Simulation summary

Calculations on MoWP2I2 in P-6m2 (at 3 GPa) with PBE+D3(BJ) yield a change in cell volume of -3.733 %.
With PBEsol, we obtain for KMgN2Y in P-4m2, tetragonal (pressure: 2 GPa) a change in cell volume of -4.781 %.
Calculations on Sc2GaAlO6 in P-6m2 (at 12 GPa) with LDA yield a change in cell volume of -4.887 %.
Calculations on Al3NiPt in P3m1, trigonal (pressure: 8 GPa) with r2SCAN yield a change in cell volume of -4.579 %.
Calculations on ordered Si2.5Ge0.5C2 in P3m1, trigonal (pressure: 12 GPa) with PBEsol (remark: doubtful: the cell's symmetry or starting geometry may have kept it from a lower structure) yield a change in cell volume of -10.29 %.
With r2SCAN, we obtain for Pb3Sn2ZnS6 in P4mm (at 1 GPa) a change in cell volume of -2.166 %.
Calculations on InBN2 in R3 (at 2.5 GPa) with r2SCAN+D3(BJ) yield a change in cell volume of -3.060 %.
Calculations on SSeW in P-6m2, hexagonal (pressure: 4.5 GPa) with PBE+D3(BJ) yield a change in cell volume of -6.285 %.